Task: estimate the DFT-r2SCAN result for an O atom (bonded to 2 In and 1 Zn; 2.95 Å from the defect) at an O vacancy (charge 0; the missing O was bonded to 1 In, 1 Ga and 2 Zn; nearest metals Ga at 1.6 Å, Zn at 1.8 Å, In at 2.2 Å, Zn at 2.6 Å and Ga at 3.5 Å) in InGaZnO4 in a low-density amorphous state at 5.53 g/cm³ (remark: such values missed their lab check; a learned potential made the glass).
Answer: electric quadrupole coupling constant C_Q of the O-17 nucleus 5.08 MHz and quadrupole asymmetry parameter η 0.75